At the r2SCAN level, MnCa7N6 (Pbcn, no. 60) shows a heat of formation of -0.96 eV/atom.
At the r2SCAN level, Zn3NiSr2 (Pmm2, no. 25) shows a ħω_p of 5.00 eV, a root-mean-square Fermi velocity of 6.45 ×10⁵ m/s, a product of resistivity and mean free path of 13.5 ×10⁻¹⁶ Ω m², a lowest plasma frequency ωp of 4.22 eV, a largest principal plasma frequency of 5.63 eV and a ρ × λ (best axis) of 11.0 ×10⁻¹⁶ Ω m².
According to r2SCAN, CoZr2 (I4/mcm, no. 140) has a reflectance at 450 nm of 55 %, a reflectance at 550 nm of 61 %, a reflectance at 633 nm of 61 % and a reflectance at 650 nm of 61 %.
At the r2SCAN level, Nb6TaHf (Amm2, no. 38) shows an elastic stiffness C11 of 212 GPa, an elastic stiffness C12 of 148 GPa, an elastic stiffness C13 of 151 GPa, an elastic stiffness C22 of 227 GPa, an elastic stiffness C23 of 121 GPa and an elastic stiffness C33 of 218 GPa.
According to r2SCAN, TiIrPt2 (P4/mmm) has an elastic stiffness C11 of 433 GPa, an elastic stiffness C12 of 206 GPa, an elastic stiffness C13 of 206 GPa, an elastic stiffness C33 of 433 GPa, an elastic stiffness C44 of 183 GPa and an elastic stiffness C66 of 173 GPa.
At the r2SCAN level, InY3La12 (P4/mmm, no. 123) shows a bulk modulus of 28 GPa.
At the r2SCAN+rVV10 level, (NF4)(BF4) (Pbcm) shows an electron effective mass along c of 2.8 m_e, an electron mass parallel to the b-axis of 3.9 m_e and an electron effective mass along a of 9.0 m_e.
At the r2SCAN level, GaPdLa4 (C2/c, no. 15) shows a number of electrons in occupied 4s states per Ga atom of 1.2, a centroid of the occupied Ga 4s PDOS (EF = 0) of -5.83 eV, a number of electrons in occupied 4p states per Ga atom of 2.1 and a centroid of the occupied Ga 4p PDOS (EF = 0) of -1.27 eV.
According to r2SCAN, Sr2ZrO2S2 (I4/mmm) has a mean atomic volume of 19.4 Å³ per atom.
At the r2SCAN+rVV10 level, WNb3Se8 (Cm, no. 8) shows a heat of formation of -0.90 eV/atom.
According to r2SCAN+U, usovite-type Cr2CuCaBa2F14 has an energy above the convex hull of 0.0 meV/atom and a volumetric mass density of 4.60 g/cm^3.
According to r2SCAN, AlAuPd (P-62m, no. 189) has a N(EF) with SOC of 0.18 per eV per atom.